DFT results

According to DFT-r2SCAN, an In atom (bonded to 5 O; to 4 O without the defect; 2.68 Å from the defect) at interstitial H (charge -1; as a hydroxyl; nearest metals In at 2.6 Å, Zn at 2.6 Å, Ga at 2.7 Å, In at 2.7 Å and In at 2.7 Å) in amorphous InGaZnO<sub>4</sub> (remark: not checked against measurements; a learned potential made the glass; metals trap two of the electrons, and in HSE06 such forms are almost never as stable as charge +1; without the cell's charged background, about 0.2 eV higher per unit of positive charge; with the core hole its sign may differ) has an initial-state ΔBE(In 1s) vs. the In mean in the defect-free film of 0.26 eV and a ΔE<sub>B</sub>(In 1s, initial state) with respect to the same site in the defect-free cell of -0.24 eV.